Formula; System; Method; Remark; Result
clean Cu(111); "reaction [C6H13S]* + Ru(EtCp)2 → EtCp* + [C6H13S]Ru(EtCp) (Ru(EtCp)2 = bis(ethylcyclopentadienyl)ruthenium) at a full inhibitor layer of hexanethiol (bound by HexSH → C6H13S* + ½ H2; 6.1 per nm²), 1.48 nm² cell"; optB88-vdW//r2SCAN+rVV10; "not checked against measurements; a structure isn't fully relaxed; an inhibitor lifts off the surface, over an unknown barrier; from a constrained structure, not a true saddle; its electronic state is in doubt"; "transition-state level, with the zero of energy at the separated reactants 6.00 eV; activation barrier from the adsorbed state 6.58 eV"
amorphous HfO2 with 6.7 OH per nm²; "reaction O-H* + HfCp(NMe2)3 → O-Hf(C5H5)(NMe2)2* + HNMe2 (HfCp(NMe2)3 = (cyclopentadienyl)tris(dimethylamido)hafnium) at a full inhibitor layer of butylphosphonic acid (bound by BuPO3H2 + OH* → PC4H10O3* + H2O; 3.3 per nm²), 1.19 nm² cell"; r2SCAN+rVV10; "not checked against measurements; from a constrained structure, not a true saddle; one patch of a glass that a learned potential made"; "transition-state level, with the zero of energy at the separated reactants 3.94 eV; activation barrier from the adsorbed state 4.80 eV; inhibitor-induced shift in transition-state energy (inhibited minus uninhibited surface, each at its best site) 5.67 eV"
amorphous SiO2 of ordinary density, built by bond switching; reaction Si-O + NH3 → Si-NH2 + H-O of one molecule with one Si-O bond, at one 1.63 Å bond picked for a low transition state, with the attacked Si bonded to 4 O, and the leaving O to 2 Si at an angle of 131° to the bond; rev-vdW-DF2 on r2SCAN+rVV10 geometries; "barely checked against measurements; the glass is a bond-switching model; probably about 0.2 eV too low, to judge by coupled cluster on molecules"; "saddle-point energy (isolated molecule + pristine glass taken as zero) 0.42 eV; reaction barrier measured from the molecule's most stable state beside the bond 0.95 eV"
a-InGaZnO₄ (6.9 OH/nm²); "reaction O-H* + HfCl4 → O-HfCl3* + HCl at a full inhibitor layer of butanethiol (bound by BuSH + OH* → C4H9S* + H2O; 5.2 per nm²), 1.16 nm² cell"; r2SCAN+rVV10; "not checked against measurements; a higher saddle may lie on the way; from a constrained structure, not a true saddle; one patch of a glass that a learned potential made; the slab has a lower form; the true top may be higher"; "transition-state level, with the zero of energy at the separated reactants 0.62 eV; activation barrier from the adsorbed state 1.14 eV; inhibitor-induced shift in transition-state energy (inhibited minus uninhibited surface, each at its best site) 2.45 eV"
Cu₂O(100) with 5.6×10¹⁴ cm⁻² bridging OH (copper native oxide model); reaction O-H* + Ru(EtCp)(dmpd) → O-Ru(EtCp)* + Hdmpd (Ru(EtCp)(dmpd) = (2,4-dimethylpentadienyl)(ethylcyclopentadienyl)ruthenium), 1.43 nm² cell; HSE06-D3(BJ)//r2SCAN+rVV10; "r2SCAN+rVV10 missed its lab check on barriers; the saddle may be that of another motion"; transition-state level, with the zero of energy at the separated reactants 0.18 eV
amorphous Si₃N₄ surface with 4.3 NH₂ nm⁻² and 4.3 NH nm⁻²; "reaction [C2H3O2]* + MoO2Br2 → Br* + [C2H3O2]MoO2Br at a full inhibitor layer of acetic acid (bound by AcOH + NH2* → C2H3O2* + NH3; 4.3 per nm²), less one molecule per cell,, 1.16 nm² cell"; rev-vdW-DF2//r2SCAN+rVV10; "not checked against measurements; from a constrained structure, not a true saddle; its edge-sharing tetrahedra may be unusually reactive; one patch of a glass that a learned potential made; the slab has a lower form"; "transition-state level, with the zero of energy at the separated reactants 0.88 eV; activation barrier from the adsorbed state 1.95 eV"
clean W(110); "reaction [CH3S]* + HfCp(NMe2)3 → NMe2* + [CH3S]Hf(C5H5)(NMe2)2 (HfCp(NMe2)3 = (cyclopentadienyl)tris(dimethylamido)hafnium) at a full inhibitor layer of methanethiol (bound by MeSH → CH3S* + ½ H2; 8.1 per nm²), less one molecule per cell,, 1.48 nm² cell"; r2SCAN+rVV10; "not checked against measurements; from a constrained structure, not a true saddle; the reference layer relaxed to a lower form"; "transition-state level, with the zero of energy at the separated reactants 4.49 eV; activation barrier from the adsorbed state 5.22 eV"
clean Ru(0001); "reaction Ru(tmm)(CO)3 → Ru(tmm)(CO)2* + CO* (Ru(tmm)(CO)3 = tricarbonyl(trimethylenemethane)ruthenium) at a full inhibitor layer of aniline (bound by aniline → C6H6N* + ½ H2; 1.9 per nm²), less one molecule per cell,, 1.57 nm² cell"; optB88-vdW//r2SCAN+rVV10; not checked against measurements; "transition-state level, with the zero of energy at the separated reactants -3.19 eV; activation barrier from the adsorbed state -0.01 eV; inhibitor-induced shift in transition-state energy (inhibited minus uninhibited surface, each at its best site) -0.04 eV; energy change of reaction from isolated reactants to adsorbed products -3.38 eV"
bare (100) face of TiN; "reaction Ru(PhEt)(Et-chd) → Ru(PhEt)* + Et-chd* (Ru(PhEt)(Et-chd) = (1-ethyl-1,4-cyclohexadiene)(ethylbenzene)ruthenium) at a full inhibitor layer of 3-hexyne (bound by hexyne → C6H9* + ½ H2; 2.8 per nm²), less one molecule per cell,, 1.78 nm² cell"; optB88-vdW//r2SCAN+rVV10; "not checked against measurements; a spectator ligand has slipped on or left its metal; from a constrained structure, not a true saddle"; "transition-state level, with the zero of energy at the separated reactants 0.96 eV; activation barrier from the adsorbed state 2.19 eV; inhibitor-induced shift in transition-state energy (inhibited minus uninhibited surface, each at its best site) 0.99 eV"
clean Si(001)-(2×1) with one top-layer P neighbour that is not bonded to the reaction site, at the nearest like site; reaction PH3(g) → PH2* + H* (dissociative adsorption) at the two atoms of one dimer (bare Si and bare Si), 2.36 nm² cell; rev-vdW-DF2//r2SCAN+rVV10; r2SCAN+rVV10 missed its lab check on barriers; "ΔE‡ measured from the infinitely separated reactants -0.42 eV; barrier for the reverse reaction 1.77 eV"
a-Al₂O₃ (7.2 OH/nm²); "reaction O-H* + MoO2Br2 → O-MoO2Br* + HBr at a full inhibitor layer of bis(dimethylamino)dimethylsilane (bound by SiMe2(NMe2)2 + H* → SiC4H12N* + C2H7N; 1.8 per nm²), less one molecule per cell,, 1.11 nm² cell"; rev-vdW-DF2//r2SCAN+rVV10; "not checked against measurements; one patch of a glass that a learned potential made; the slab has a lower form"; "transition-state level, with the zero of energy at the separated reactants -0.59 eV; activation barrier from the adsorbed state 0.64 eV; inhibitor-induced shift in transition-state energy (inhibited minus uninhibited surface, each at its best site) 0.16 eV; energy change of reaction from isolated reactants to adsorbed products -1.06 eV; reaction energy including product desorption, relative to the separated reactants -0.72 eV"
Si(100)-(2×1), with one H on each dimer atom; reaction Si-H* + MoOF4 → Si-F* + MoHOF3, 1.18 nm² cell; HSE06-D3(BJ)//r2SCAN+rVV10; r2SCAN+rVV10 missed its lab check on barriers; transition-state level, with the zero of energy at the separated reactants 0.50 eV
F-doped silicon oxide (SiOF) with 7 at.% F (amorphous Si₃₆F₈O₆₈ model); reaction Si-F + HCl → Si-Cl + HF of one molecule with one Si-F bond, lowest found in a search over such bonds; PBE0-D3(BJ) on r2SCAN+rVV10 geometries; "barely checked against measurements; the glass is a bond-switching model; probably about 0.2 eV too low, to judge by coupled cluster on molecules"; saddle-point energy (isolated molecule + pristine glass taken as zero) 1.51 eV
OH-terminated a-MoO₃ (4.1 OH/nm²) as a model for molybdenum native oxide; reaction O-H* + SiMe3(NMe2) → O-SiMe3* + HNMe2 (SiMe3(NMe2) = (dimethylamino)trimethylsilane), 1.46 nm² cell; r2SCAN+rVV10; "this method missed its lab check on barriers; from a constrained structure, not a true saddle; one patch of a glass that a learned potential made"; transition-state level, with the zero of energy at the separated reactants -0.62 eV
a-TiO₂ (4.1 OH/nm²); "reaction O-[C4H12NSi]* + Ru(EtCp)2 → O-Ru(EtCp)* + [C4H12NSi]EtCp* (Ru(EtCp)2 = bis(ethylcyclopentadienyl)ruthenium) at a full inhibitor layer of bis(dimethylamino)dimethylsilane (bound by SiMe2(NMe2)2 + H* → SiC4H12N* + C2H7N; 2.0 per nm²), less one molecule per cell,, 1.46 nm² cell"; rev-vdW-DF2//r2SCAN+rVV10; "not checked against measurements; an unconfirmed saddle; one patch of a glass that a learned potential made"; "transition-state level, with the zero of energy at the separated reactants 2.67 eV; activation barrier from the adsorbed state 3.57 eV"
borophosphosilicate glass (BPSG) with 3 B and 2 P atoms per 14 Si atoms (Si₂₈B₆P₄O₇₅ cell); reaction B-O + HCl → B-Cl + H-O of one molecule with one B-O bond, at one 1.38 Å bond picked as typical, with the attacked B bonded to 3 O, and the leaving O to 1 B and 1 P at an angle of 142° to the bond; rev-vdW-DF2 on r2SCAN+rVV10 geometries; "barely checked against measurements; the glass is a bond-switching model; probably about 0.2 eV too low, to judge by coupled cluster on molecules"; "saddle-point energy (isolated molecule + pristine glass taken as zero) 1.47 eV; reaction barrier measured from the molecule's most stable state beside the bond 1.60 eV"
Si₄₄N₆₂H₂₆ supercell representing amorphous SiN:H with 20 at% H; reaction Si-H + HBr → Si-Br + H2 of one molecule with one Si-H bond, at one 1.48 Å bond picked for a low product, with the attacked Si bonded to 1 H and 3 N, and the leaving H to 1 Si; rev-vdW-DF2 on r2SCAN+rVV10 geometries; "barely checked against measurements; the glass is a bond-switching model; probably about 0.2 eV too low, to judge by coupled cluster on molecules"; "saddle-point energy (isolated molecule + pristine glass taken as zero) 0.88 eV; reaction barrier measured from the molecule's most stable state beside the bond 1.62 eV"
clean Mo(110); "reaction Mo(CO)6 → Mo(CO)5* + CO* at a full inhibitor layer of butylphosphonic acid (bound by BuPO3H2 → PC4H10O3* + ½ H2; 5.9 per nm²), 1.54 nm² cell"; optB88-vdW//r2SCAN+rVV10; "not checked against measurements; a surface atom is drawn up, over an unknown barrier; from a constrained structure, not a true saddle; the inhibitors move aside, over an unknown barrier"; "transition-state level, with the zero of energy at the separated reactants 7.04 eV; inhibitor-induced shift in transition-state energy (inhibited minus uninhibited surface, each at its best site) 11.36 eV"